Calculations on the reaction CH3CH2OH* → CH3CHOH* + H* on Ru(0001) precovered with 1.3 hfac per nm² (1.59 nm² cell, hfac: hexafluoroacetylacetonate) with RPBE//rev-vdW-DF2 (remark: the clean surface's cell may differ in width) yield a transition-state energy relative to that on the clean surface, both referenced to the gas phase of -0.09 eV.

Calculations on the gas-phase ligand exchange ZnCl2 + SiH(CH3)3 → ZnHCl + SiCl(CH3)3 with PW6B95-D3(BJ)//ωB97X-D3(BJ) (remark: not checked against measurements) yield a ΔH of reaction at 298 K of -2.3 kJ/mol.

With binary-encounter-Bethe (BEB) theory on G0W0 levels//ωB97X-D3(BJ), we obtain for gaseous TaF3(OH) (name: trifluoro(hydroxo)tantalum) (remark: not checked against measurements) a total electron impact ionisation cross-section at 10 eV of 0.147 Å², a total electron impact ionisation cross-section at 12 eV of 0.311 Å², a total electron impact ionisation cross-section at 15 eV of 0.644 Å², a total electron impact ionisation cross-section at 20 eV of 2.32 Å², a total electron impact ionisation cross-section at 30 eV of 5.23 Å² and a total electron impact ionisation cross-section at 50 eV of 8.15 Å².

Calculations on gaseous Hf(SiH3)(NMe2)2 (name: bis(dimethylamido)(silyl)hafnium) with ωB97M-V//ωB97X-D3(BJ) (remark: not checked against measurements; a ground state's spin is unsure; spin-contaminated) yield an adiabatic electron affinity (AEA) of 0.37 eV.

Calculations on an Al atom (bonded to 3 O at 1.72 to 1.87 Å and 1 N at 1.82 Å; bonded to the added N; 2.0 Å into the amorphous Al2O3 from the interface) at an O vacancy with added N (charge -1; 1.8 Å into the amorphous Al2O3 from the interface) in a stack of amorphous Al2O3 on amorphous InGaZnO4 with HSE06 ΔSCF (remark: atoms' shifts narrowly missed their lab check; one small model of the interface; the frozen core made Al's shifts 12% off in test molecules) yield an Al 2p binding energy shift relative to the average inside the defect-free amorphous Al2O3 of -1.22 eV.

Calculations on a Si dangling bond (backed by three C) with added S near the interface of SiO2 on the polar faces of 4H-SiC (0.8 Å into the 4H-SiC from interface 1, the Si face, (0001), of 4H-SiC against SiO2) with HISS (remark: one site in one model; the site was built around H, so may be tight; a lower structure may be missing; the passivant also bonds to other atoms; not checked against measurements) yield a binding energy of S relative to a free S atom (positive if bound), charge state -1 before and after binding of 4.22 eV, a S binding energy relative to the gas-phase atom (positive when bound, E_F midway between the VBM and CBM of 4H-SiC) of 2.36 eV and a S binding energy E_b (free-atom reference, positive if bound, E_F at the 4H-SiC CBM) of 4.22 eV.

Calculations on copper cluster (n = 3) on a bare GaAs(110) substrate (best structure from the search, no reaction with the substrate) with rev-vdW-DF2 (remark: the same calculation in r2SCAN+rVV10 missed its lab check; the intact adatom is only metastable) yield an energy gain per atom on clustering of isolated adatoms (positive if clustering is favorable) of 0.53 eV.

With r²SCAN on r²SCAN+rVV10 geometries, we obtain for a surface O atom (bonded to 2 H and Zn; donating an H bond to O; 0.6 Å above the adsorbate-free surface's top heavy atom) beside intact adsorbed CO2 on hydroxylated (0001) slab of wurtzite ZnO (bridging OH: 5.6 nm⁻²) (areal coverage of 0.92 per square nanometer) (remark: the slab has an unscreened polarization field; a bond of the surface opens) a ground-state Bader charge of O of -1.31 e and a Bader charge of O with the core hole (hole charge included) of -0.81 e.

Calculations on the ligand transfer F* + Sn(acac)2 → acac* + SnF(acac), which hands acac to a top In atom (originally bonded to 3 O and 3 F) on In2O3(111) (bixbyite, Ia-3, fluorinated surface, 3.4 F/nm²) (surface unit cell of 1.78 nm²) with HSE06-D3(BJ)//r²SCAN+rVV10 (remark: not checked against measurements; the reagent may bind far more strongly at the surface's O) yield a ΔE_ads before reaction (negative if bound) of -1.59 eV.

Calculations on an isolated slab with 6 metal-atom layers built from bulk ferroelectric Pca21 ZrO2 in the (001) orientation (c-axis polarization, (1×2) surface cell, passivated with 2 OH⁻ at the positive polar face and 2 H⁺ at the negative polar face, 1 Sn on Zr sites in a 53 Å² cell, dopants mid-film) with r²SCAN on r²SCAN+rVV10 geometries (remark: not checked against measurements) yield a solution energy (taking up rutile SnO2 and giving off monoclinic ZrO2) of 0.422 eV per Sn.

With HSE06 (relaxed in HSE06), we obtain for H_O in a-SnZnO (Sn:Zn = 2:1) (remark: a learned potential made the glass; not checked against measurements) a σ(E_a,min) over sites for a single metal-to-metal H hop, q = +1 of 0.40 eV.

Calculations on an In atom (bonded to 4 O at 2.02 to 2.06 Å) in amorphous In-Ga-Zn-O (In:Ga:Zn = 1:2:1) (pristine structure from quench run 6) with LAK on r²SCAN geometries (remark: such values missed their lab check, which had only other elements; a learned potential made the glass) yield a quadrupole coupling constant C_Q of ¹¹⁵In of -177 MHz.